- tetragonal VCu2NaO4 (No. 121), (001) facet: r²SCAN+U+rVV10 surface energy σ 0.74 J/m2
- hexagonal GaPtFe (No. 194), (10-13) facet: r2SCAN meta-GGA (remark: perhaps lowered by a distortion) surface energy σ 1.35 J/m2
- trigonal BiI2F (No. 164), (01-11) facet: r²SCAN+rVV10 (remark: may be polar) surface energy σ 0.38 J/m2
- hexagonal Zr5CSb3 (No. 193), (11-20) facet: r2SCAN meta-GGA surface energy σ 1.17 J/m2
- cubic AlMn2Li (No. 216), (100) facet: r2SCAN meta-GGA surface energy σ 1.54 J/m2
- Ti2Fe3Al (Cmcm), (001) surface: r2SCAN meta-GGA surface energy σ 2.30 J/m2
- trigonal Be7BO7N (No. 156), (10-11) facet: r2SCAN meta-GGA surface energy σ 1.95 J/m2
- La3GdO (Pm-3m), (211) surface: r²SCAN+rVV10 surface energy σ 1.09 J/m2